Computed values

compound, symmetry, system, functional, result
Sc₄NS₃, "Cmmm, No. 65", -, PBEsol, lowest q = 0 optical phonon frequency ν_opt (minus sign if imaginary) 151.3 cm-1; electron-phonon coupling constant λ 0.325; electronic mean free path at T = 300 K 6.627 nm
Ca₂CuIn, "P4/mmm, No. 123", -, PBEsol, lowest q = 0 optical phonon frequency ν_opt (minus sign if imaginary) 86.33 cm-1
ordered HgGa₀.₅Al₀.₅, "C2/m, No. 12", on the lattice of Zn2GaAl, r2SCAN, lowest q = 0 optical phonon frequency ν_opt (minus sign if imaginary) 57.24 cm-1
L10 CoPt, -, -1% uniaxial strain along [001], r2SCAN, lowest q = 0 optical phonon frequency ν_opt (minus sign if imaginary) 159.8 cm-1
Ba2YO3F, P4/nmm, -, PBEsol, lowest q = 0 optical phonon frequency ν_opt (minus sign if imaginary) -40.29 cm-1; average ε∞ 3.777; long-wavelength index of refraction (isotropic average) 1.944; birefringence (ne − no) -0.027
titanium diselenide, "Pbcn, No. 60", -2.4% biaxial strain in the (001) plane, PBEsol, lowest q = 0 optical phonon frequency ν_opt (minus sign if imaginary) 74.89 cm-1
ordered NaGa₀.₅Al₀.₅O₂, "I4̄, No. 82", -, PBEsol, lowest q = 0 optical phonon frequency ν_opt (minus sign if imaginary) 142.5 cm-1; average ε∞ 2.914; long-wavelength index of refraction (isotropic average) 1.707; birefringence (ne − no) 0.028
ZrZnAl₂, "P4/mmm, No. 123", -, HSE06, lowest q = 0 optical phonon frequency ν_opt (minus sign if imaginary) 141.6 cm-1
TiAuIn₂, "P4/mmm, No. 123", -, HSE12s+SOC, lowest q = 0 optical phonon frequency ν_opt (minus sign if imaginary) 58.63 cm-1
Al2SbAs, P4/mmm, +1.2% uniaxial strain along [110], HSE06, lowest q = 0 optical phonon frequency ν_opt (minus sign if imaginary) -92.84 cm-1
ordered Hg₀.₂₅Zn₀.₇₅S₀.₅Se₀.₅, "Pm, No. 6", "+3% uniaxial strain along [100], other dimensions held", Stillinger-Weber (force field), lowest q = 0 optical phonon frequency ν_opt (minus sign if imaginary) 63.31 cm-1
GeSi11C2, R3m, -2.4% uniaxial strain along [0001], SevenNet-0 (machine-learned potential), lowest q = 0 optical phonon frequency ν_opt (minus sign if imaginary) 52.75 cm-1
lithium indium telluride, "P3̄m1, No. 164", +0.75% uniaxial strain along [11-20], r2SCAN, lowest q = 0 optical phonon frequency ν_opt (minus sign if imaginary) 81.97 cm-1
Ba₂MnZn₂P₂O₂, "I4/mmm, No. 139", -, PET-OMat-S (machine-learned potential), lowest q = 0 optical phonon frequency ν_opt (minus sign if imaginary) 58.97 cm-1
NaBe₄Sb₃, "R3̄m, No. 166", -, PET-OMat-S (machine-learned potential), lowest q = 0 optical phonon frequency ν_opt (minus sign if imaginary) -38.37 cm-1
molybdenum trisulfide, "Imma, No. 74", -, r2SCAN, lowest q = 0 optical phonon frequency ν_opt (minus sign if imaginary) -175.4 cm-1
MgAuCuGa, "F4̄3m, No. 216", -, HSE06, lowest q = 0 optical phonon frequency ν_opt (minus sign if imaginary) 79.93 cm-1
BiSeO, I4/mmm, -, SevenNet-0 (machine-learned potential), lowest q = 0 optical phonon frequency ν_opt (minus sign if imaginary) 47.25 cm-1
Mg2La2Pd, I4/mmm, -1.5% biaxial strain in the (001) plane, HSE06, lowest q = 0 optical phonon frequency ν_opt (minus sign if imaginary) 52.05 cm-1
Sr₂Bi₂O₇, "Imma, No. 74", +0.5% biaxial strain in the (010) plane, r2SCAN, lowest q = 0 optical phonon frequency ν_opt (minus sign if imaginary) 55.96 cm-1
wolframite-type zinc molybdate, -, -1.5% biaxial strain in the (100) plane, PET-OMat-S (machine-learned potential), lowest q = 0 optical phonon frequency ν_opt (minus sign if imaginary) 98.53 cm-1
cuprite (cuprous oxide), -, +2% biaxial strain in the (110) plane, PBEsol, lowest q = 0 optical phonon frequency ν_opt (minus sign if imaginary) 63.19 cm-1
Na₂LiTaS₄, "P4̄2m, No. 111", +1% uniaxial strain along [100], HSE06, lowest q = 0 optical phonon frequency ν_opt (minus sign if imaginary) 49.12 cm-1
Sc2CdGa, Fm-3m, on the lattice of Sc2ZnGa, r2SCAN, lowest q = 0 optical phonon frequency ν_opt (minus sign if imaginary) 148.2 cm-1
dimagnesium carbide, "Fm3̄m, No. 225", +2.25% biaxial strain in the (110) plane, LDA, lowest q = 0 optical phonon frequency ν_opt (minus sign if imaginary) 351.9 cm-1; average ε∞ 8.731; long-wavelength index of refraction (isotropic average) 2.955
infinite-layer LaNiO₂, -, -, PBEsol, lowest q = 0 optical phonon frequency ν_opt (minus sign if imaginary) 108.3 cm-1
ordered Sn₀.₃₇₅Si₀.₆₂₅, "R3m, No. 160", -, PET-MAD-S 1.6 (machine-learned potential), lowest q = 0 optical phonon frequency ν_opt (minus sign if imaginary) 37.67 cm-1
CuBC4N4, P-43m, +1.2% biaxial strain in the (111) plane, r2SCAN+D3(BJ), lowest q = 0 optical phonon frequency ν_opt (minus sign if imaginary) 80.21 cm-1; average ε∞ 3.129; long-wavelength index of refraction (isotropic average) 1.769; birefringence (ne − no) -0.018
CaAuZn₃, "I4mm, No. 107", -, SOGGA11, lowest q = 0 optical phonon frequency ν_opt (minus sign if imaginary) 43.94 cm-1
AgCo₂Al₃, "P4/mmm, No. 123", -, PET-OMat-S (machine-learned potential), lowest q = 0 optical phonon frequency ν_opt (minus sign if imaginary) 70.70 cm-1
Ti₂SnS₅Te, "P1, No. 1", -, rVV10, lowest q = 0 optical phonon frequency ν_opt (minus sign if imaginary) 48.83 cm-1
Sn₃S₅Se, "R3, No. 146", -, r2SCAN+rVV10, lowest q = 0 optical phonon frequency ν_opt (minus sign if imaginary) 73.02 cm-1